First-principles data

- Si-site As at the (101) twin boundary in NiSi (MnP structure type), substitutional at the most compressed Si site, one solute per 1.01 nm²: DFT (r2SCAN) (remark: not checked against measurements) energy of the segregated solute minus that of the solute on a substitutional site in bulk NiSi -0.06 eV